Simulation summary

Within r²SCAN, the (10-11) surface plane of DyNi4B in P6/mmm (without spin polarization) is found to have a surface energy per unit area of 2.19 J m⁻².

Within r²SCAN, Cu<sub>21</sub>OTe<sub>16</sub> in Pm is found to have a shear elastic modulus of 19 GPa and a Young's modulus of 51 GPa.

Within r²SCAN, SrPb<sub>2</sub>CdO<sub>6</sub> in R3 is found to have an E<sub>f</sub> of -1.51 eV/atom.

WRuB<sub>4</sub> in Pmma was studied in r²SCAN, where its shear elastic modulus equals 255 GPa and its Young's modulus equals 604 GPa.